First-principles data

With DFT-r2SCAN, we obtain for a Si dangling bond (backed by two Si and one Ge, a model of the Pb1 centre) near the interface of SiO2 on Si0.5Ge0.5(001) strained to Si (1.0 Å into the Si0.5Ge0.5 from interface 1, total charge 0, reaction: Si• + H2O → Si-OH + H) (remark: one path at one site in one model; the released atom ends up bonded, not free; an end point may not be fully relaxed; the products have a lower arrangement; the end differs between HSE06 and r2SCAN; only H's modes are counted; not checked against measurements) a ZPE(TS) − ZPE(initial state), H isotope of -0.239 eV, a ZPE correction to the forward barrier (D) of -0.169 eV, a zero-point contribution to the barrier of the back reaction with hydrogen of -0.100 eV, a ZPE correction to the reverse activation energy (D) of -0.071 eV, a zero-point energy correction to the reaction energy, with hydrogen of -0.139 eV and a zero-point vibrational energy (ZPVE) correction to the energy of reaction, deuterium case of -0.098 eV.